Calculated properties

Crystal; Space group; Case; Functional; Density of electronic states g(E) within roughly 0.4 eV on either side of the Fermi level [states/eV per atom]
tetragonal BaLaO; No. 129; S replacing O (S_O), 1 out of 8; HSE03; 1.040
Ni2Zr2Ge3; P21/m; -; HISS; 0.273
monoclinic Ba4PtPdBr2; No. 10; neutral native Br interstitial (Br_i), 32 atoms per supercell; r²SCAN-L; 0.515
rhombohedral Hf2Ti2C3N; No. 166; neutral Hf vacancy defect (Vac_Hf), 32 atoms per supercell; DFT (r2SCAN); 0.241
monoclinic Au7Ag2In2; No. 12; -; HISS; 0.235
trigonal Nb2Mo2S7Se; No. 156; neutral S vacancy defect (Vac_S) (site 7 of 7), 36 atoms per supercell; rev-vdW-DF2; 0.393
monoclinic Rh3PtTe8; No. 12; -; TASK; 0.407
orthorhombic CrB4; No. 71; N replacing B (N_B), 1 out of 24; r²SCAN-L; 0.143